Calculated properties

formula  case  method  remark  result
reaction AlH3(N(CH3)3)* → AlH2(N(CH3)3)* + H* on Ru(0001) precovered with 1.3 hfac per nm²  1.59 nm² cell, hfac: hexafluoroacetylacetonate  r²SCAN+rVV10//rev-vdW-DF2  the same calculation in rev-vdW-DF2 missed its lab check on clean surfaces' barriers  transition-state level on the energy profile, with the gas-phase reactant as zero -5.00 eV
Cp2MoH2(ads) → CpMoH2(ads) + Cp(ads) on Mo(110) with 6.8 O/nm² preadsorbed  in-plane cell area 1.75 nm²  optB88-vdW//rev-vdW-DF2  the same calculation in rev-vdW-DF2 missed its lab check on clean surfaces' barriers  transition-state level on the energy profile, with the gas-phase reactant as zero -3.48 eV
loss of SiH3 from adsorbed Si3H8, giving SiH3SiH2* and SiH3*, on Si-terminated NbSi2(10-12) already carrying 3.9 N(CH3)2 per nm²  in-plane cell area 1.53 nm²  RPBE//rev-vdW-DF2  the surface itself rearranges; the layer rearranges into a higher form than its reference, and a lower one may exist; any barrier to entering the layer is left out; only an estimate, as no saddle converged  transition-state level on the energy profile, with the gas-phase reactant as zero 2.37 eV
reaction Ir(CH2CHCHCH2)(Cp)* → Ir(CH2CHCHCH2)* + (Cp)* on Ir(211) precovered with 7.7 NH per nm²  in-plane cell area 1.82 nm²  optB88-vdW//rev-vdW-DF2  the same calculation in rev-vdW-DF2 missed its lab check on clean surfaces' barriers; any barrier to entering the layer is left out  transition-state level on the energy profile, with the gas-phase reactant as zero -0.58 eV
reaction Ni(iPr-amd)2* → Ni(CH3CH(CH3)NC(CH3)NC(CH3)CH3)(iPr-amd)* + H* on Al/Ni-terminated NiAl(110) precovered with 0.6 iPr-amd per nm²  1.64 nm² cell, iPr-amd: N,N'-diisopropylacetamidinate  rev-vdW-DF2  this method missed its lab check on clean surfaces' barriers; any barrier to entering the layer is left out  transition-state level on the energy profile, with the gas-phase reactant as zero -0.29 eV
reaction Al(CH3)2Cl* → Al(CH3)2* + Cl* on Al-terminated θ-CuAl2(001) precovered with 2.2 Me-amd per nm²  1.83 nm² cell, Me-amd: N,N'-dimethylacetamidinate  optB88-vdW//rev-vdW-DF2  the same calculation in rev-vdW-DF2 missed its lab check on clean surfaces' barriers; the layer has a lower arrangement that the search missed; counts from the reactant's rearranged layer; the top may be too high, as its layer is in a higher form than the reactant's  transition-state level on the energy profile, with the gas-phase reactant as zero -1.22 eV
H transfer to the surface (SiH3CH3* → SiH2CH3* + H*) on the Si-terminated TaSi2(10-12) slab with a preadsorbed Br layer of 7.9 atoms nm⁻²  in-plane cell area 1.53 nm²  optB88-vdW//rev-vdW-DF2  the same calculation in rev-vdW-DF2 missed its lab check on clean surfaces' barriers; the layer has a lower arrangement that the search missed; the surface itself rearranges; the layer rearranges into a higher form than its reference, and a lower one may exist; may include a further rebuilding of the surface; only an estimate, as no saddle converged  transition-state level on the energy profile, with the gas-phase reactant as zero 0.95 eV; E_TS(covered) − E_TS(clean), both relative to the gas phase 1.54 eV
dissociation of adsorbed Ti(CH3)Cl3 into adsorbed Ti(CH3)Cl2 and Cl on the Si-terminated C54-TiSi2(111) surface precovered with 8.8 CH3/nm²  in-plane cell area 1.36 nm²  rev-vdW-DF2  this method missed its lab check on clean surfaces' barriers; the barrier may be too high, as the path starts above the reactants' lowest state; the surface itself rearranges; the layer rearranges into a higher form than its reference, and a lower one may exist; may include a further rebuilding of the surface  transition-state level on the energy profile, with the gas-phase reactant as zero 1.57 eV
dissociation of adsorbed MoO2Cl2 into adsorbed MoOCl2 and O on I-covered, Si-terminated tetragonal MoSi2(112) (5.6 I nm⁻²)  in-plane cell area 1.24 nm²  RPBE//rev-vdW-DF2  the surface itself rearranges; the layer rearranges into a higher form than its reference, and a lower one may exist; the search may have missed a lower arrangement of the layer  transition-state level on the energy profile, with the gas-phase reactant as zero 1.58 eV; E_TS(covered) − E_TS(clean), both relative to the gas phase 2.46 eV
reaction AlH3(N(CH3)3)* → AlH3* + N(CH3)3* on Al-terminated Al3Ti(110) precovered with 7.1 Br per nm²  in-plane cell area 1.4 nm²  optB88-vdW//rev-vdW-DF2  the same calculation in rev-vdW-DF2 missed its lab check on clean surfaces' barriers; the surface itself rearranges; the layer rearranges into a lower form than its reference; the search may have missed a lower arrangement of the layer; may include a further rebuilding of the surface; only an estimate, as no saddle converged  transition-state level on the energy profile, with the gas-phase reactant as zero 0.23 eV; E_TS(covered) − E_TS(clean), both relative to the gas phase 1.08 eV
reaction Rh(C2H4)2(acac)* → Rh(C2H4)2* + acac* on Rh(211) precovered with 1.7 acac per nm²  1.78 nm² cell, acac: acetylacetonate  optB88-vdW//rev-vdW-DF2  the same calculation in rev-vdW-DF2 missed its lab check on clean surfaces' barriers; a lower path may have been missed; any barrier to entering the layer is left out; DFT didn't follow the whole path  transition-state level on the energy profile, with the gas-phase reactant as zero -0.95 eV
the reaction SiH2Cl2* → SiHCl2* + H* on Ni/Si-terminated NiSi(111) precovered with 8.6 CO per nm²  1.16 nm² cell  r²SCAN+rVV10//rev-vdW-DF2  the same calculation in rev-vdW-DF2 missed its lab check on clean surfaces' barriers; the barrier may be too high, as the path starts above the reactants' lowest state  transition-state level on the energy profile, with the gas-phase reactant as zero 1.04 eV; E_TS(covered) − E_TS(clean), both relative to the gas phase 1.30 eV
Al(CH3)2Cl* dissociation to Al(CH3)Cl* and CH3* on the Al-terminated Al3Ta(110) surface at a precoverage of 15.1 F nm⁻²  in-plane cell area 1.4 nm²  r²SCAN+rVV10//rev-vdW-DF2  the same calculation in rev-vdW-DF2 missed its lab check on clean surfaces' barriers; the layer has a lower arrangement that the search missed; the saddle has no imaginary mode on a rigid slab; the surface itself rearranges; counts from the reactant's rearranged layer; the search may have missed a lower arrangement of the layer; may include a further rebuilding of the surface; any barrier to entering the layer is left out  transition-state level on the energy profile, with the gas-phase reactant as zero -0.13 eV
elementary step Al(CH3)2Cl* → Al(CH3)2* + Cl* on RuAl(100) (Al termination) with CH3 pre-adsorbed at 6.5 per nm²  in-plane cell area 1.07 nm²  optB88-vdW//rev-vdW-DF2  the same calculation in rev-vdW-DF2 missed its lab check on clean surfaces' barriers; the saddle has no imaginary mode on a rigid slab; the layer rearranges into a higher form than its reference, and a lower one may exist  transition-state level on the energy profile, with the gas-phase reactant as zero 0.59 eV
Si2Cl6* → 2 SiCl3* on Si-terminated CoSi2(111) with 3.6 CO/nm² preadsorbed  in-plane cell area 1.12 nm²  RPBE//rev-vdW-DF2  only an estimate, as no saddle converged  transition-state level on the energy profile, with the gas-phase reactant as zero 2.58 eV